Computed values

Compound	Space group	Case	Method	Remark	Result
CuPt-ordered In0.5Ga0.5As	-	(0001) biaxial strain, ε = -1%	PET-OMAD-S (machine-learned potential)	-	wavenumber of the lowest-lying optical phonon at the Brillouin zone centre (negative if imaginary) 41.66 cm^-1
ordered MnS0.5Te0.5	P3m1	-	PBEsol	not the ground state	theoretical density 4.463 g cm⁻³; avg. NN distance r_NN 2.453 angstrom; a-axis lattice constant 4.097 angstrom; c 6.897 angstrom; average distance from the Mn site to its 4 nearest neighbors 2.547 angstrom
AlSbFe2O6	R3	-	PBE	doubtful: it includes the strain energy of another functional's geometry	formation energy -1.55 eV/atom
SnSi2	P6/mmm	-	GFN1-xTB (tight binding)	doubtful: it relaxed to a cell whose proportions differ from the given one's by over 8%	relative energy vs. the P-3m1 polymorph 118.8 meV/atom